Calculated properties

gaseous SI2⁺, doublet, cation of: sulfur diiodide | ωB97X-D3(BJ) | energy of zero-point vibrations: 0.058 eV
gaseous GeOF2, name: difluorooxogermanium | ωB97X-D3(BJ) | energy of zero-point vibrations: 0.203 eV
gaseous CrCl⁺, quintet, cation of: chromium monochloride | ωB97X-D3(BJ) | energy of zero-point vibrations: 0.031 eV | harmonic vibrational wavenumber: 503 cm⁻¹
gaseous PbI4, name: lead tetraiodide | ωB97X-D3(BJ) | energy of zero-point vibrations: 0.064 eV | lowest harmonic wavenumber ν̃_min: 39 cm⁻¹ | highest vibrational frequency in the harmonic approximation: 209 cm⁻¹
gaseous Bi(NMe2)2⁻, singlet, anion of: bis(dimethylamido)bismuth | ωB97X-D3(BJ) | energy of zero-point vibrations: 4.385 eV
gaseous SiFBr3⁺, doublet, cation of: tribromofluorosilane | ωB97X-D3(BJ) | energy of zero-point vibrations: 0.191 eV | lowest harmonic wavenumber ν̃_min: 89 cm⁻¹ | highest vibrational frequency in the harmonic approximation: 1007 cm⁻¹
gaseous LaFCl2⁺, doublet, cation of: dichlorofluorolanthanum | ωB97X-D3(BJ) | energy of zero-point vibrations: 0.096 eV
gaseous ZrMe⁻, triplet, anion of: methylzirconium | ωB97X-D3(BJ) | energy of zero-point vibrations: 0.872 eV | lowest harmonic wavenumber ν̃_min: 340 cm⁻¹ | highest vibrational frequency in the harmonic approximation: 3023 cm⁻¹
gaseous Si(SiH3)3, name: tris(silyl)silicon | ωB97X-D3(BJ) | energy of zero-point vibrations: 2.080 eV
gaseous SeMeBr, name: bromo(methyl)selenium | ωB97X-D3(BJ) | energy of zero-point vibrations: 1.049 eV | lowest harmonic wavenumber ν̃_min: 178 cm⁻¹ | highest vibrational frequency in the harmonic approximation: 3200 cm⁻¹
gaseous SnH3(SiH3), name: trihydrido(silyl)tin | ωB97X-D3(BJ) | energy of zero-point vibrations: 1.233 eV | lowest harmonic wavenumber ν̃_min: 95 cm⁻¹ | highest vibrational frequency in the harmonic approximation: 2252 cm⁻¹
gaseous SnF4⁺, doublet, cation of: tin tetrafluoride | ωB97X-D3(BJ) | energy of zero-point vibrations: 0.205 eV | lowest harmonic wavenumber ν̃_min: 98 cm⁻¹ | highest vibrational frequency in the harmonic approximation: 774 cm⁻¹
gaseous GeMe, name: methylgermanium | ωB97X-D3(BJ) | energy of zero-point vibrations: 0.932 eV | lowest harmonic wavenumber ν̃_min: 529 cm⁻¹ | highest vibrational frequency in the harmonic approximation: 3138 cm⁻¹
gaseous TeO3⁺, doublet, cation of: tellurium trioxide | ωB97X-D3(BJ) | energy of zero-point vibrations: 0.159 eV
gaseous guan⁺, singlet, rearranged, cation of: the neutral radical of the N,N'-diisopropyl-2-dimethylamidoguanidinato ligand | ωB97X-D3(BJ) | energy of zero-point vibrations: 7.924 eV
gaseous SiF3Cl⁻, doublet, anion of: chlorotrifluorosilane | ωB97X-D3(BJ) | energy of zero-point vibrations: 0.243 eV | lowest harmonic wavenumber ν̃_min: 155 cm⁻¹ | highest vibrational frequency in the harmonic approximation: 825 cm⁻¹
gaseous TiCl3(NMe2)⁺, doublet, cation of: trichloro(dimethylamido)titanium | ωB97X-D3(BJ) | energy of zero-point vibrations: 2.321 eV
gaseous MnO(OH)⁻, sextet, anion of: hydroxooxomanganese | ωB97X-D3(BJ) | energy of zero-point vibrations: 0.371 eV
gaseous As(vinyl)2⁺, singlet, cation of: divinylarsenic | ωB97X-D3(BJ) | energy of zero-point vibrations: 2.337 eV
gaseous Cu(nacnac)(CO)⁻, doublet, anion of: carbonyl(N,N'-dimethyl-2,4-pentanediiminato)copper | ωB97X-D3(BJ) (remark: more diffuse functions might bind the anion more; the ion is at best metastable) | energy of zero-point vibrations: 5.430 eV
gaseous AsO2H⁺, doublet, cation of: hydridodioxoarsenic | ωB97X-D3(BJ) | energy of zero-point vibrations: 0.347 eV
gaseous RhCp(CO)(N2)⁺, doublet, cation of: carbonyl(cyclopentadienyl)(dinitrogen)rhodium | ωB97X-D3(BJ) | energy of zero-point vibrations: 2.761 eV
gaseous AsHMe2⁺, doublet, cation of: dimethylarsine | ωB97X-D3(BJ) | energy of zero-point vibrations: 2.241 eV
gaseous Pd(PF3)⁻, doublet, anion of: (trifluorophosphine)palladium | ωB97X-D3(BJ) | energy of zero-point vibrations: 0.255 eV | lowest harmonic wavenumber ν̃_min: 126 cm⁻¹ | highest vibrational frequency in the harmonic approximation: 819 cm⁻¹